Calculated properties

MgAl2SiAs4 (space group Pmn2_1, No. 31) / G0W0 with spin-orbit coupling / calculated bandgap energy: 2.4 eV
YZr4C4O (space group I4/m, No. 87) / r2SCAN / magnetic moment per atom: 0.0 μB/atom
MoRe (space group P42/mmc) / anisotropic Eliashberg theory in r²SCAN / anisotropic Eliashberg T_c (r2SCAN): 17.2 K [expt.: MoRe (D8b, P42/mnm): superconducting temperature 7.8 K]
Li2NiSnO4 (space group P2/m) / HSE06 / position of the strongest Raman peak (HSE06): 611 cm-1 / dS/dΩ of the strongest Raman line with ω > 50 cm⁻¹ (HSE06): 163.9 10⁻⁹ per cm and steradian / total Raman scattering efficiency above 50 cm⁻¹ (HSE06, LO modes excluded): 204.6 10⁻⁹ per cm and steradian / HSE06 area fraction of the strongest peak in the Raman spectrum: 80 % / maximum phonon frequency ω_max at Γ (HSE06, no NAC): 611 cm-1
Li2Ba3Zr(PO4)4 (space group P3, No. 143) / HSE06 / calculated minimum direct energy gap: 5.25 eV
Sr2Sb2O5 (space group P2_1/m, No. 11) / r2SCAN / E_f: -2.3 eV per atom
rutile hafnium dioxide (space group P4_2/mnm, No. 136), temperature: 300, grain: 20 / HSE06 / c-axis lattice thermal conductivity at 300 K from the Boltzmann transport equation with HSE06: 36.36 W/m·K [expt.: HfO2 (phase not stated): thermal conductivity 1.7 W/(m K) (typical insulator ceramic)]
Cu2SiTe3 (space group Cmc2_1, No. 36), temperature: 300 / r2SCAN / r2SCAN BTE lattice thermal conductivity along c at 300 K: 6.99 W/m·K
Sc2PdPtBiSb (space group I212121), temperature: 300, grain: 50 / Boltzmann equation in PET-MAD, on a structure that the potential relaxed and DFT didn't / mean lattice thermal conductivity κ_L at 300 K (BTE, machine learning potential): 8.33 W/m·K / phonon thermal conductivity in the direction of highest conductivity at 300 K from Boltzmann transport calculations with an ML potential: 8.93 W/m·K / Boltzmann-transport lattice thermal conductivity κ_l along the poorest-conducting direction at 300 K from a machine-learned force field: 7.60 W/m·K / MLIP-based Boltzmann-transport lattice thermal conductivity anisotropy (highest/lowest direction) at 300 K: 1.18 / Tr(κ_L)/3 of the isotope-pure crystal at 300 K from the phonon Boltzmann equation with an ML interatomic potential: 8.38 W/m·K / mean frequency-normalised phonon linewidth at 300 K from MLIP-based Boltzmann transport: 0.60 %
TlGaO2 (space group R32, No. 155) / HSE06 / calculated bandgap energy: 3.2 eV
Cs2Nd2(SeO3)(TeO3)I4 (space group P2_1/m, No. 11), temperature: 300 / Boltzmann equation in r²SCAN / lattice thermal conductivity (κ_xx + κ_yy + κ_zz)/3 at 300 K in r2SCAN: 0.38 W/m·K / lattice contribution to the thermal conductivity along the least conducting axis at 300 K, calculated by solving the BTE with the r²SCAN functional: 0.23 W/m·K / ratio of maximum to minimum directional lattice thermal conductivity at 300 K from the Boltzmann transport equation with the r2SCAN functional: 1.95 / mean ratio of phonon line width to phonon frequency at 300 K (DFT-BTE, r2SCAN): 6.80 % / r2SCAN BTE coherent share of κ_lat at 300 K: 40.00 %
Sc2Nb2AlC3 (space group P63/mmc) / PBEsol / cell volume per atom: 14 Å^3/atom